Simulation summary

Compound; Symmetry; Theory; Nearest neighbours (Pb–Br) [Å]; Nearest neighbours (Sr–Br) [Å]; Nearest neighbours (Ba–Br) [Å]
PbSrBaBr6; P-31c; r2SCAN+rVV10; 3.02; 3.03; 3.21